β-ZrF4 (100) surface, reaction Zr* + 4 F* + THF(g) → Zr vacancy + ZrF4(THF)(g) at a top Zr atom (originally bonded to 6 F), in-plane supercell area: 1.54 nm2 by rev-vdW-DF2//r2SCAN+rVV10 (remark: not checked against measurements) -> ΔE_overall per atom removed 1.67 eV